formula	system	theory	remark	segregation energy at the preferred site with respect to the substitutional position in bulk Ru (negative = exothermic) [eV]
titanium at the (11-21)[1-100] symmetric tilt grain boundary in hcp ruthenium	1 solute atom per 0.84 nm²	PBEsol	the same calculation in r2SCAN missed its lab check	-0.44